Relaxed structures from a DFT study of interstitial H in amorphous In-Si oxide (In:Si = 14:1)

They can include metastable forms and reference structures, such as a clean host or a free molecule. Learned potentials proposed many of the starting structures, and made any amorphous part.

A periodic cell (In56O92Si4), relaxed in r2SCAN:
152
Lattice="12.5592 0 0 0 12.5592 0 0 0 12.5592" pbc="T T T"
In 2.706 6.718 0.012
O 4.969 1.063 0.166
O 6.166 4.406 0.208
O 11.038 0.526 0.255
O 7.836 2.096 0.263
In 11.317 6.453 0.352
In 8.342 4.221 0.523
In 9.061 0.19 0.647
In 5.397 8.919 0.56
O 7.569 9.27 0.633
O 10.12 8.204 0.741
O 6.182 6.975 0.846
O 3.338 8.437 0.996
In 1.471 3.974 1.351
O 9.672 5.644 1.381
O 2.515 1.923 1.531
O 12.365 2.592 1.474
In 8.259 7.344 1.493
O 6.94 12.227 1.48
O 3.228 5.454 1.648
In 1.916 9.832 1.601
In 11.236 9.818 1.649
O 0.247 11.281 1.584
In 4.76 12.011 1.788
O 0.168 5.827 1.852
O 9.579 10.987 1.946
In 5.518 5.325 1.994
O 2.77 11.664 2.232
In 0.895 0.7 2.288
O 0.251 8.507 2.32
O 8.794 3.408 2.431
O 5.409 9.968 2.526
In 7.574 10.343 2.527
O 9.135 0.965 2.636
In 7.131 1.777 2.642
In 10.711 2.425 2.798
O 7.483 5.819 2.977
Si 12.531 7.008 2.954
O 5.592 3.5 3.08
O 5.096 0.814 3.303
O 8.24 8.448 3.348
In 3.536 2.32 3.404
O 1.982 3.926 3.439
O 4.976 6.7 3.501
O 11.016 7.014 3.511
O 11.788 0.777 3.581
In 9.412 5.099 3.608
In 3.063 5.775 3.828
O 2.497 9.482 3.881
In 4.517 8.792 4.042
In 9.78 12.072 3.972
O 11.209 4.022 4.079
O 1.956 0.969 4.191
O 1.034 6.627 4.158
O 10.906 10.274 4.29
O 7.834 11.295 4.373
In 2.504 11.548 4.402
In 6.938 6.915 4.706
In 9.889 8.327 4.697
O 7.194 1.656 4.812
In 0.513 4.468 4.975
In 6.322 3.658 5.192
O 4.381 2.584 5.333
O 8.47 3.978 5.34
O 9.003 6.512 5.29
O 3.445 7.389 5.324
O 0.556 11.343 5.292
O 6.084 8.685 5.399
In 5.468 0.635 5.477
In 1.654 8.311 5.493
O 4.211 11.444 5.522
Si 11.878 10.32 5.609
O 10.248 0.621 5.672
In 12.414 0.881 5.651
O 2.625 4.83 5.829
O 12.251 8.736 5.804
O 0.849 2.705 6.099
In 7.268 10.236 6.098
In 8.769 1.989 6.245
O 5.956 5.575 6.177
O 9.159 9.33 6.319
O 12.055 5.222 6.747
In 9.779 5.179 6.756
In 2.964 2.929 6.884
In 3.938 6.085 6.899
O 6.387 12.011 6.989
O 11.394 10.819 7.075
O 6.629 2.907 7.248
O 2.361 9.571 7.183
O 10.213 3.144 7.29
O 4.143 1.171 7.535
O 1.768 7.181 7.617
In 3.968 11.588 7.624
O 1.946 12.077 7.82
O 12.227 1.137 7.896
In 12.273 3.283 7.872
O 10.24 7.014 8.003
O 8.738 1.051 8.217
O 4.192 4.457 8.249
In 12.334 6.824 8.155
O 4.173 7.756 8.196
O 7.295 9.765 8.212
In 0.605 10.554 8.211
In 6.482 4.783 8.255
Si 2.682 8.388 8.29
In 9.831 9.211 8.286
O 8.588 4.893 8.502
In 5.541 1.935 8.844
O 1.763 2.925 8.76
In 7.629 11.831 8.771
In 10.68 0.198 8.921
O 12.097 8.84 8.993
In 9.098 2.95 9.246
In 5.878 8.64 9.162
O 4.568 10.392 9.17
O 9.546 11.084 9.172
In 1.412 0.834 9.342
O 6.628 6.583 9.322
O 11.195 4.166 9.469
O 0.788 5.576 9.739
O 2.197 8.948 9.737
In 9.013 6.479 9.833
O 12.475 11.762 9.821
O 7.009 3.214 9.931
O 6.295 0.321 9.959
In 2.896 4.336 10.072
O 8.94 8.511 10.115
O 10.371 1.771 10.398
O 3.034 0.091 10.517
O 4.317 2.699 10.485
Si 11.975 5.128 10.494
O 11.045 6.471 10.75
In 3.336 10.617 10.836
In 0.299 8.832 10.961
O 3.889 5.899 11.093
O 5.425 8.329 11.126
In 6.017 6.242 11.375
O 0.854 1.193 11.48
O 8.173 5.726 11.593
O 8.328 11.591 11.599
In 6.045 2.631 11.74
In 9.181 9.661 11.774
In 11.716 2.314 11.947
O 2.142 3.676 11.948
In 6.331 12.108 11.867
In 2.997 1.669 11.972
O 11.954 4.425 11.971
O 11.33 10.037 11.96
O 1.582 10.29 11.988
In 12.528 11.811 11.966
O 0.72 7.262 12.189
O 4.755 10.859 12.424
